Computed values

| compound | symmetry | method | result |
|---|---|---|---|
| Ru₂YbP₂ | #139 | DFT (r2SCAN) | crystal density 9.33 g/cc; energy above the convex hull of competing phases -132 meV/atom; cohesion energy 5.37 eV per atom; total DOS at the Fermi energy 0.45 per eV per atom |
| PdNa₂Br₆ | #148 | r²SCAN+rVV10 | volume per atom 27 Å³ per atom |